DFT results

1. monoclinic Mg<sub>2</sub>Cd<sub>2</sub>Se<sub>3</sub>Te in Cm: r2SCAN mean distance between the cadmium site and the 6 closest atoms 2.890 Å